Simulation summary

* LaPTe(010) slab (Pnma, #62), thickness t = 6.0 Å: r2SCAN+D4 surface energy per unit area 1.02 J/m2
* Ga3BN2P2(11-20) slab (P3m1, #156), thickness t = 8.3 Å: WC theoretical VBM–CBM gap 0.75 eV
* LaPd2Sn2(010) slab (C2/m, #12), thickness t = 10.2 Å: HSE06 work function 3.85 eV
* InCuGa2O4 (P-6m2), (11-20) surface, 4.5 Å film: PBEsol mean nearest-neighbour distance 1.892 angstrom, slab thickness d between the centres of the outermost atoms 3.179 angstrom, shortest interatomic contact 1.807 angstrom
* L12 AuCu3, Ga substitutional on Cu (Ga_Cu), 1 out of 24: MS-B86bl (remark: doubtful) mean density of states in a window of roughly ±0.4 eV centred on E_F 0.301 states/eV per atom
* MgLa2Cu3Zn4 (P-4m2, #115), neutral Cu on the Zn site (Cu_Zn) (site 1 of 3), vs. pure elements, 40 atoms/cell: SevenNet-0 (machine-learned potential) ΔE_f 0.44 eV
* Pt2AgB (P21/m, #11), Pb substitutional on Ag (Pb_Ag), 1 out of 8: r²SCAN mean density of states in a window of roughly ±0.4 eV centred on E_F 0.269 states/eV per atom
* NbAu4(001) slab (I4/mmm, #139), thickness t = 10.2 Å: PBEsol theoretical VBM–CBM gap 0.00 eV
* Mg2AuAg (Fm-3m): PBEsol formation energy -0.44 eV per atom
* Pd4Au3Sn2(010) slab (C2/m, #12), thickness t = 6.2 Å: PET-OMat-S (machine-learned potential) surface energy per unit area 0.93 J/m2
* Ag (Fm-3m), Al substituting for Ag, 1 in 27: HSE06 (remark: doubtful) mean density of states in a window of roughly ±0.4 eV centred on E_F 0.292 states/eV per atom
* Zr4TaC4(100) slab (I4/m, #87), thickness t = 7.3 Å: HSE06 mean density of states in a window of roughly ±0.2 eV centred on E_F 0.317 states/eV per atom
* Sn5BiSe6 (C2/m): r2SCAN+SOC (remark: doubtful: it includes the strain energy of another functional's geometry) formation energy -0.34 eV per atom
* LaAu3As2 (P-1), (100) surface, 8.4 Å film: HSEsol mean density of states in a window of roughly ±0.2 eV centred on E_F 0.148 states/eV per atom
* Zr3NbPd2 (P4/mmm, #123): BEEF-vdW mean density of states in a window of roughly ±0.2 eV centred on E_F 1.178 states/eV per atom
* Ba2SrIn (P4/mmm), Sn substituting for In, 25% Sn: r²SCAN mean density of states in a window of roughly ±0.4 eV centred on E_F 1.022 states/eV per atom
* TiWCo4Ru2Al4 (Pmm2, #25): BEEF-vdW net magnetization 0.14 μB per atom
* CaInGe (P63/mmc), neutral Ca-on-In antisite, 36-atom cell: LDA mean density of states in a window of roughly ±0.4 eV centred on E_F 0.212 states/eV per atom
* SrCaPtAl (R3m, #160), Au substitutional on Pt (Au_Pt), 14.3% Au doping: rMS-RPBEl mean density of states in a window of roughly ±0.4 eV centred on E_F 0.768 states/eV per atom
* CaCuBi (P63mc): BEEF-vdW (remark: doubtful: it includes the strain energy of another functional's geometry) formation energy -0.44 eV per atom
* Ta7Nb9 (Pm-3m, #221), neutral vacant Ta site (Vac_Ta) (site 1 of 3), in the niobium-rich limit, using a cell of 32 atoms: PBEsol ΔE_f 2.65 eV
* ZrTiWSi2 (Cmmm, #65): AM05 mean density of states in a window of roughly ±0.4 eV centred on E_F 0.427 states/eV per atom
* 1T-TiTe2, Ir substitutional on Ti (Ir_Ti), 1 out of 9: rVV10 ΔE_sub 1.70 eV
* SiO2 (C2/m, #12), C substitutional on O (C_O) (site 8 of 8), 1 out of 24: HSE06 theoretical width of the largest electronic gap close to E_F 4.142 eV, theoretical highest occupied to lowest unoccupied eigenvalue gap 4.142 eV, total magnetic moment per cell 2 μB, largest atomic spin magnetic moment 1.019 μB; vs expt.: undoped SiO2 (quartz, P3121): band gap 9.0 eV (approximate)